{"compound": "Si dangling-bond center (•Si≡N3) with its Si replaced by As near the interface between SiO2 and the underlying Si3N4", "system": "d_int = 6.8 Å (in a-Si3N4, from interface #1)", "method": "HSE06", "remark": "one site in one model; the glass itself may hold the carrier; this method missed its lab check", "+2/0 CTL referenced to the VBM of amorphous Si3N4 [eV]": 0.51}